crystal, system, functional, remark, result
"amorphous mixed oxide of indium, gallium and zinc in the atomic proportions 4:2:3", "Zn atom (bonded to 4 O; 2.51 Å from the defect) at interstitial H (charge +1; as a hydroxyl; nearest metals Zn at 2.5 Å, Zn at 2.7 Å, Zn at 2.8 Å, In at 2.9 Å and Ga at 3.6 Å)", LAK on r2SCAN geometries, such values missed their lab check; a learned potential made the glass, quadrupole coupling C_Q of ⁶⁷Zn 26.1 MHz
amorphous In-Zn oxide (In:Zn = 1:3), "Zn atom (bonded to 4 O at 1.92 to 2.13 Å), defect-free, quenched sample 1", r2SCAN with semicore states, "such values missed their lab check; a learned potential made the glass; the sign means little, as η is near 1", quadrupole coupling C_Q of ⁶⁷Zn 35.3 MHz
amorphous indium zinc oxide with an atomic In:Zn ratio of 1:5, "Zn atom (neighbours O at 1.93, 1.96 and 2.00 Å; H at 1.72 Å; nearest metal Zn at 2.65 Å; 1.72 Å from the defect) at interstitial H (charge -1; as H on metal; nearest metals Zn at 1.7 Å, Zn at 1.9 Å, Zn at 2.3 Å, Zn at 2.6 Å and Zn at 3.1 Å)", LAK on r2SCAN geometries, "such values missed their lab check; a learned potential made the glass; usually not the lowest form at this charge; the sign means little, as η is near 1", quadrupole coupling C_Q of ⁶⁷Zn -15.2 MHz; field-gradient asymmetry η 0.90
"amorphous mixed oxide of indium, gallium and zinc in the atomic proportions 1:3:2", "Zn atom (bonded to 4 O at 1.91 to 2.11 Å), quenched sample no. 5, free of defects", HSE06 on r2SCAN geometries, such values missed their lab check; a learned potential made the glass, quadrupole coupling C_Q of ⁶⁷Zn 23.9 MHz
"amorphous mixed oxide of indium, gallium and zinc in the atomic proportions 3:1:1", "Zn atom (bonded to 5 O; 3.75 Å from the defect) at an O vacancy holding one H (charge +1; as H on metal; the missing O was bonded to 2 In and 1 Zn; nearest metals In at 1.9 Å, In at 2.2 Å, Zn at 3.0 Å, Ga at 3.2 Å and In at 3.7 Å)", LAK on r2SCAN geometries, such values missed their lab check; a learned potential made the glass; includes a lasting rearrangement of the glass, quadrupole coupling C_Q of ⁶⁷Zn -27.3 MHz
"amorphous mixed oxide of indium, gallium and zinc in the atomic proportions 1:3:6", "Zn atom (bonded to 4 O; to 5 O without the defect; 2.01 Å from the defect) at an O vacancy (charge 0; the missing O was bonded to 1 Ga and 3 Zn; nearest metals Zn at 1.5 Å, Ga at 1.5 Å, Zn at 2.0 Å, Zn at 2.3 Å and Zn at 3.4 Å)", LAK on r2SCAN geometries, such values missed their lab check; a learned potential made the glass, quadrupole coupling C_Q of ⁶⁷Zn 31.9 MHz
amorphous In-Ga-Zn oxide (In:Ga:Zn = 1:2:1), "Zn atom (bonded to 4 O; 3.37 Å from the defect) at an O vacancy holding one H (charge +1; as H on metal; the missing O was bonded to 3 Ga; nearest metals Ga at 1.7 Å, Ga at 2.7 Å, Zn at 3.2 Å, Ga at 3.3 Å and Zn at 3.5 Å)", r²SCAN, such values missed their lab check; a learned potential made the glass, quadrupole coupling C_Q of ⁶⁷Zn -26.5 MHz; field-gradient asymmetry η 0.14
amorphous InGaZnO4, "Zn atom (bonded to 4 O; 2.63 Å from the defect) at an O vacancy holding two H (charge +2; as one H on metal and a hydroxyl; the missing O was bonded to 1 In, 1 Ga and 1 Zn; nearest metals Ga at 1.8 Å, In at 2.4 Å, Zn at 2.5 Å, Zn at 3.0 Å and Ga at 3.6 Å)", LAK on r2SCAN geometries, "such values missed their lab check; a learned potential made the glass; the sign means little, as η is near 1", quadrupole coupling C_Q of ⁶⁷Zn -12.4 MHz
"amorphous mixed oxide of indium, gallium and zinc in the atomic proportions 5:1:3", "Zn atom (bonded to 4 O; to 5 O without the defect; 3.61 Å from the defect) at an O vacancy holding two H (charge 0; as two H on metals; the missing O was bonded to 3 In and 1 Zn; nearest metals In at 2.0 Å, In at 2.5 Å, Zn at 2.5 Å, In at 2.7 Å and In at 2.8 Å)", r²SCAN, such values missed their lab check; a learned potential made the glass; includes a lasting rearrangement of the glass, quadrupole coupling C_Q of ⁶⁷Zn 32.4 MHz; field-gradient asymmetry η 0.51
"amorphous mixed oxide of indium, gallium and zinc in the atomic proportions 5:1:6", "Zn atom (bonded to 3 O and 1 H; to 4 O without the defect; 1.72 Å from the defect) at an O vacancy holding one H (charge -1; as H on metal; the missing O was bonded to 1 In, 1 Ga and 1 Zn; nearest metals In at 1.7 Å, In at 2.0 Å, In at 2.3 Å, Zn at 2.3 Å and Zn at 3.7 Å)", HSE06 on r2SCAN geometries, "such values missed their lab check; a learned potential made the glass; the structure isn't a minimum in HSE06; metals trap two of the electrons, and in HSE06 such forms are almost never as stable as charge +1", quadrupole coupling C_Q of ⁶⁷Zn 34.0 MHz
amorphous indium zinc oxide with an atomic In:Zn ratio of 1:1, "Zn atom (bonded to 4 O; 2.90 Å from the defect) at interstitial H (charge +1; as a hydroxyl; nearest metals Zn at 2.5 Å, In at 2.6 Å, In at 2.6 Å, Zn at 2.6 Å and Zn at 2.9 Å)", LAK on r2SCAN geometries, such values missed their lab check; a learned potential made the glass; includes a lasting rearrangement of the glass, quadrupole coupling C_Q of ⁶⁷Zn -23.6 MHz
"amorphous mixed oxide of indium, gallium and zinc in the atomic proportions 1:1:4", "Zn atom (bonded to 4 O; 3.75 Å from the defect) at interstitial H (charge +1; as a hydroxyl; nearest metals Ga at 2.4 Å, Zn at 2.6 Å, In at 2.6 Å, Ga at 3.1 Å and Ga at 3.5 Å)", HSE06 on r2SCAN geometries, such values missed their lab check; a learned potential made the glass, quadrupole coupling C_Q of ⁶⁷Zn -20.8 MHz